formula, symmetry, theory, result
lutetium scandium palladium silicide (LuSc2Pd4Si4), Immm, r2SCAN, Vzz(Lu) -5.32 ×10²¹ V/m²; electric field gradient asymmetry η at the lutetium nucleus 0.76; Lu NQCC (absolute value) 449 MHz; highest nuclear quadrupole resonance frequency of lutetium 90.3 MHz; Vzz(Sc) 0.97 ×10²¹ V/m²; electric field gradient asymmetry η at the scandium nucleus 0.55
intermetallic CaAg2Ga3, P6/mmm, r2SCAN, Vzz(Ga) -3.26 ×10²¹ V/m²; electric field gradient asymmetry η at the gallium nucleus 0.42; Ga NQCC (absolute value) 13.5 MHz; highest nuclear quadrupole resonance frequency of gallium 6.94 MHz